Calculated properties

[r2SCAN] ScFe3C (Pm-3m): average Sc Bader charge = 1.48 e, average Fe Bader charge = 0.02 e, average C Bader charge = -1.54 e
[r2SCAN+rVV10] LiHgSeI (#51): average Li Bader charge = 0.89 e, average Hg Bader charge = 0.43 e, average Se Bader charge = -0.61 e, average I Bader charge = -0.71 e
[r2SCAN] TiTa2Cr (#123): average Ti Bader charge = 0.92 e, average Ta Bader charge = -0.30 e, average Cr Bader charge = -0.33 e
[r2SCAN+U+rVV10] Tl2Cu(SeO3)2 (C2/m): average Tl Bader charge = 0.77 e, average Cu Bader charge = 1.22 e, average Se Bader charge = 2.02 e, average O Bader charge = -1.13 e